DFT results

Compound, Symmetry, System, Method, Remark, Result
monoclinic ZrO2, P2_1/c, "Ir substitutional on Zr, net magnetization 1 μB (q = 0), 0 μB (q = -1)", DD-r2SCAN, such values missed their lab check, emission width at 0 K (electron capture at charge 0) 0.52 eV
HfZrO4, Pc, "Ta on Hf's site next to interstitial H, net spin 0 μB at charge 0 and 1 μB at charge -1, in a metastable form at charge -1", DD-r2SCAN, the host also self-traps holes; such values missed their lab check, emission width at 0 K (hole capture at charge -1) 0.55 eV
hexagonal La2O3, -, "N substitutional on O, net magnetization 0 μB (q = +5), 1 μB (q = +4)", DFT-r2SCAN, an unsure charge correction; such values missed their lab check, emission width at 0 K (electron capture at charge +5) 0.52 eV
w-AlN, -, "pair made of a Ga substitutional on Al and an Al vacancy defect, net magnetization 3 μB (q = 0), 2 μB (q = -1)", DD-r2SCAN, such values missed their lab check, emission width at 0 K (hole capture at charge -1) 0.49 eV
diamond cubic Si, Fd-3m, "pair made of a substitutional Au dopant and interstitial vanadium, net magnetization 2 μB (q = 0), 3 μB (q = -1)", DFT-HSE06, such values missed their lab check, emission width at 0 K (electron capture at charge 0) 0.12 eV; emission width at 0 K (hole capture at charge -1) 0.06 eV
m-HfO2, -, "pair made of a W substitutional on Hf and interstitial H, net magnetization 2 μB (q = -1), 1 μB (q = -2), metastable geometry for q = -1", DFT-r2SCAN, the host also self-traps holes; such values missed their lab check, emission width at 0 K (hole capture at charge -2) 0.49 eV
α-Al2O3, R-3c, "interstitial Ta, net magnetization 1 μB (q = +2), 2 μB (q = +1)", HISS, one charge is never the lowest (negative U); such values missed their lab check, emission width at 0 K (electron capture at charge +2) 0.64 eV; emission width at 0 K (hole capture at charge +1) 0.65 eV
rutile (TiO2), -, "Mn substitutional on Ti, net magnetization 3 μB (q = 0), 4 μB (q = -1)", DFT-HSE06, depends on the cell's size; such values missed their lab check, emission width at 0 K (electron capture at charge 0) 0.51 eV
C, Fd-3m, "pair made of a substitutional N dopant and the vacancy, net magnetization 0 μB (q = +1), 1 μB (q = 0)", DD-r2SCAN, may be a broken-symmetry spin state; such values missed their lab check, emission width at 0 K (electron capture at charge +1) 0.26 eV; emission width at 0 K (hole capture at charge 0) 0.22 eV
cubic ZnSe, -, "Sn substitutional on Zn, net magnetization 0 μB (q = +2), 1 μB (q = +1)", HISS, such values missed their lab check, emission width at 0 K (electron capture at charge +2) 0.28 eV; emission width at 0 K (hole capture at charge +1) 0.25 eV
sphalerite-type CdTe, -, "Ge substitutional on Cd, net magnetization 1 μB (q = +1), 0 μB (q = 0)", DFT-r2SCAN, such values missed their lab check, emission width at 0 K (electron capture at charge +1) 0.14 eV; emission width at 0 K (hole capture at charge 0) 0.13 eV
wurtzite ZnO, P63mc, "Au on Zn's site, net spin 1 μB at charge +2 and 0 μB at charge +1", DD-r2SCAN, such values missed their lab check, emission width at 0 K (electron capture at charge +2) 0.41 eV
cubic GaAs, -, "Ag substitutional on Ga, net magnetization 2 μB (q = 0), 1 μB (q = -1)", DD-r2SCAN, such values missed their lab check, emission width at 0 K (hole capture at charge -1) 0.08 eV
tetragonal SrTiO3, I4/mcm, "Au substitutional on Ti, net magnetization 0 μB (q = -1), 1 μB (q = -2)", DFT-HSE06, one charge is never the lowest (negative U); depends on the cell's size; may include a distortion of the host itself; such values missed their lab check, emission width at 0 K (hole capture at charge -2) 0.61 eV
B1 MgO, -, "Au substitutional on Mg, net magnetization 2 μB (q = +1), 1 μB (q = 0)", DD-r2SCAN, the spin is unsure; such values missed their lab check, emission width at 0 K (hole capture at charge 0) 0.68 eV
4H-SiC, -, "pair made of a Ge substitutional on Si and a Mg substitutional on Si, on a hexagonal Si lattice site and a quasi-cubic Si lattice site, respectively, total spin moment 1 μB in the -1 charge state and 0 μB in the -2 charge state", HISS, the pair isn't bound at some charges; such values missed their lab check, emission width at 0 K (electron capture at charge -1) 0.45 eV; emission width at 0 K (hole capture at charge -2) 0.40 eV